First-principles data

Task: estimate the r2SCAN result for tetragonal YCu2Ge2 (I4/mmm).
Answer: ħω_p,a 4.9 eV and ω_p (E ∥ c) 4.5 eV